Calculated properties

cubic antiperovskite K3OI by r2SCAN+rVV10 => electrons per atom (filled shells, K 3p) 6.0, band centre from the valence band top (filled shells, K 3p) -14.05 eV, electrons per atom (filled shells, O 2p) 5.4, band centre from the valence band top (filled shells, O 2p) -0.47 eV, electrons per atom (filled shells, I 5p) 5.6, band centre from the valence band top (filled shells, I 5p) -3.90 eV
K2FeC2O6 [C2/m] by r2SCAN+U => electrons per atom (filled shells, K 3p) 6.0, band centre from the valence band top (filled shells, K 3p) -12.93 eV, electrons per atom (filled shells, Fe 3d) 6.2, band centre from the valence band top (filled shells, Fe 3d) -3.36 eV, electrons per atom (filled shells, C 2p) 1.4, band centre from the valence band top (filled shells, C 2p) -7.31 eV
Sr2As2O7 [C2/m] by r2SCAN => electrons per atom (filled shells, As 4s) 0.5, band centre from the valence band top (filled shells, As 4s) -7.95 eV, electrons per atom (filled shells, As 4p) 1.2, band centre from the valence band top (filled shells, As 4p) -4.10 eV, electrons per atom (filled shells, O 2p) 5.1, band centre from the valence band top (filled shells, O 2p) -1.76 eV
La2AlSn8 [P4/mmm] by r2SCAN => electrons per atom (filled shells, La 5d) 2.3, band centre from the Fermi level (filled shells, La 5d) -2.82 eV, electrons per atom (filled shells, La 4f) 0.2, band centre from the Fermi level (filled shells, La 4f) -1.22 eV, electrons per atom (filled shells, Al 3p) 2.0, band centre from the Fermi level (filled shells, Al 3p) -5.08 eV
AuCa2Si3 [Fmmm] by r2SCAN => electrons per atom (filled shells, Au 5d) 9.6, band centre from the Fermi level (filled shells, Au 5d) -5.70 eV, electrons per atom (filled shells, Si 3p) 3.5, band centre from the Fermi level (filled shells, Si 3p) -3.34 eV
Ga2CuIr [Cmme] by r2SCAN => electrons per atom (filled shells, Ga 4p) 2.3, band centre from the Fermi level (filled shells, Ga 4p) -5.25 eV
K4P4O12·2H2O [P-1] by r2SCAN => electrons per atom (filled shells, O 2p) 5.0, band centre from the valence band top (filled shells, O 2p) -2.44 eV
C12H8CdN8 [C2/c] by r2SCAN+rVV10 => electrons per atom (filled shells, Cd 4d) 10, band centre from the valence band top (filled shells, Cd 4d) -6.90 eV, electrons per atom (filled shells, C 2p) 2.7, band centre from the valence band top (filled shells, C 2p) -5.28 eV, electrons per atom (filled shells, N 2p) 3.4, band centre from the valence band top (filled shells, N 2p) -4.36 eV